Simulation summary

With r²SCAN+rVV10, we obtain for LiVRhGa in F-43m, no. 216 a static dielectric constant κ of 49.6.